Computed values

* monoclinic HfO₂ (space group P2₁/c), W in an interstitial position, total magnetic moment 0 μB for q = +2 and 1 μB for q = +1: r²SCAN (remark: the host also self-traps holes; such energies were too low in their lab check) vertical transition energy for radiative hole capture, initial charge state +1 1.85 eV, vertical absorption energy for exciting a valence band electron to the defect at charge +2 4.37 eV
* zinc-blende Si₀.₅Ge₀.₅, substitutional Fe impurity at the Si site, ordered alloy, ground-state structure in each charge state: r²SCAN (remark: the spin is unsure; not checked against measurements) defect relaxation volume for q = 0 1.9 Å^3, strain derivative of the formation energy in charge state 0 under tensile biaxial strain in the (001) plane -13 meV/%, strain derivative of the defect formation energy for uniaxial stress along [110] (tensile strain positive), charge state 0, minimum over defect orientations -6 meV/%, strain derivative of the defect formation energy for uniaxial stress along [110] (tensile strain positive), charge state 0, maximum over defect orientations -6 meV/%
* bare Ge(100) slab with p(2×2) dimer buckling, N atom (in C6H18N3Sn; bonded to 2 C and Sn) of the adsorbed product of the step Sn(NMe2)4 → Sn(NMe2)3* + NMe2*, at a coverage of 0.78/nm²: PBEsol ΔSCF on r2SCAN+rVV10 geometries (remark: not checked against measurements; the product may have lower forms) XPS chemical shift of N 1s relative to nitrogen bonded to 2 C and Sn in gaseous tetrakis(dimethylamino)tin -0.14 eV
* hydroxylated α-Al2O3(0001), with 15.3 bridging OH per nm², loss peak (mostly the O-H stretch of weakly hydrogen-bonded OH bonded to two Al) in the infrared difference spectrum (after less before, reacting groups only, field normal to the surface, 20 cm-1 line width) of the step O-SiMe3* + AlMe3 → O-AlMe2* + SiMe4 (earlier: SiMe3(NMe2) binds at O-H and loses NMe2 as HNMe2), 1.4 nm² cell: r2SCAN+rVV10 (remark: not checked against measurements; the product may have lower forms) per-cell reduction in infrared intensity I_IR, from peak height as a single-line equivalent 57 km/mol
* monoclinic Hf₀.₅Zr₀.₅O₂ (P21/c), on a (011) polar-phase template at -2% epitaxial strain, in its own energetically favored orientation, one Hf₁₆Zr₁₆O₆₄ quasirandom configuration: HSE06 on r2SCAN+rVV10 geometries (remark: not checked against measurements) energy difference from the polar Pca2_1 film, E − E_film(Pca2_1) -71.8 meV per formula unit
* the reaction RuCl2(CO)2* → RuCl(CO)2* + Cl* on Al/Ru-terminated RuAl(110): harmonic transition-state theory on r2SCAN+rVV10//rev-vdW-DF2 (remark: the same calculation in rev-vdW-DF2 missed its lab check on barriers; the slab's lower magnetic state isn't used) log10(k_f/s⁻¹) at 200 °C 8.8, log10(k_f/s⁻¹) at 300 °C 9.5, log10(k_f/s⁻¹) at 400 °C 10.0, log10 of the reverse reaction rate per site in s⁻¹ at unit coverages and 300 °C 9.0
* gaseous La(NH2)(NEtMe)2⁻, doublet, anion of: amidobis(ethylmethylamido)lanthanum: ωB97X-D3(BJ) lowest Hirshfeld spin population on one ethylmethylamido ligand 0.04, highest Hirshfeld spin population on one ethylmethylamido ligand 0.06
* N on O's site near the interface of amorphous HfO2 on amorphous In3GaZn2O8, 6.4 Å into the amorphous In3GaZn2O8 from interface 1: HSE (remark: one site in one model; includes a wider rearrangement of the stack; its depth differs with its charge; this method missed its lab check) E(+5/+4) − E_V, with E_V of amorphous In₃GaZn₂O₈ 1.07 eV
* single Mg atom adsorbed at an A-type, square-microfaceted step of Ir(111): transition-state theory on RPBE with r2SCAN+rVV10's prefactor (remark: the same calculation in r2SCAN+rVV10 missed its lab check on barriers) k_terrace per path for hopping (T = 25 °C) 4.7e+10 s⁻¹, k_terrace per path for hopping (T = 100 °C) 1.1e+11 s⁻¹
* tetragonal ordered In₀.₅Al₀.₅P (space group P-4m2), Ta in an interstitial position, μ_i = μ_i(pure element) for every species: rev-vdW-DF2 with HSE06 band edges (remark: a lower state may be missing; not checked against measurements) E_form (E_F at midgap) 3.90 eV, energetically most favorable charge state, Fermi level halfway between VBM and CBM 1 e
* a-In-Zn-O (cation ratio In:Zn = 1:3), Zn atom (bonded to 4 O; 3.76 Å from the defect) at an O vacancy (charge 0; the missing O was bonded to 1 In and 3 Zn; nearest metals Zn at 1.5 Å, Zn at 1.5 Å, In at 2.1 Å, Zn at 2.5 Å and Zn at 3.0 Å): r²SCAN (remark: such values missed their lab check; a learned potential made the glass; it may ionize in a larger cell) ⁶⁷Zn NQCC (C_Q) 17.2 MHz, η_Q 0.85
* one additional Cl atom incorporated in an amorphous Ta₅₀Si₂₀N₃₀ matrix, in one cell, at the highest saddle of the easiest endless path, with nearby atoms Ta 2.24, Si 2.40, Ta 2.41, N 2.51, Ta 2.54 Å away, without zero-point energy: RPBE on rescaled r2SCAN geometries (remark: not checked against measurements; the glass itself settled at a site, which makes this unsure; for H in metallic glasses such barriers are mostly above the measured ones; a learned potential made the glass) diffusion activation energy E_D 4.05 eV
* cubic AlP (space group F-43m), brittle cleavage parallel to the (110) crystallographic plane, separated between two adjacent mixed Al–P layers, originally 1.94 Å apart: r²SCAN (remark: on a k-mesh that may miss the band edges) calculated band gap at a rigid opening of 1.05 Å 1.69 eV, calculated band gap at a rigid opening of 1.4 Å 1.59 eV, calculated band gap at a rigid opening of 1.9 Å 1.54 eV, calculated band gap at a rigid opening of 2.6 Å 1.39 eV, calculated band gap at a rigid opening of 3.6 Å 1.33 eV
* (111) facet of Y₂O₃ in the bixbyite structure, hydroxylated to 3.1 bridging OH per nm², surface Y atom (bonded to 5 O, and to S of the adsorbate; 1.5 Å below the adsorbate-free surface's top heavy atom) beside reacted EtSH (split into C2H5S (on Y) and H (on O)), at a coverage of 0.52/nm²: r2SCAN+rVV10 (remark: other products may be lower) Y-O bond length (min) 2.25 Å, longest Y–O bond length 2.35 Å, Y–S(ads) bond length 2.90 Å
* cubic NbC (space group Fm-3m), B bound to the C vacancy, B neighboring 6 Nb, incl. C vacancy formation, μ_B from B₂H₆ with H₂ as product, μ_C from pure C: r²SCAN (remark: not checked against measurements; the defect's cell may have distorted, which slightly raises its energy) solution energy without ZPE correction 0.31 eV, heat of solution with zero-point correction -0.02 eV
* α-cristobalite SiO₂(101) with a single-silanol density of 4.9 nm⁻², band of the O-H stretch of weakly hydrogen-bonded OH bonded to Si (the higher in wavenumber of 2 such; 2 modes per cell) at the reacting site before the step O-SiMe3* + AlCl3 → O-AlCl2* + SiMe3Cl (earlier: SiMe3(NMe2) binds at O-H and loses NMe2 as HNMe2), 1.6 nm² supercell: GGA-PBEsol (remark: such values missed their lab check in r2SCAN+rVV10) intensity-weighted band centre (harmonic) 3575 cm-1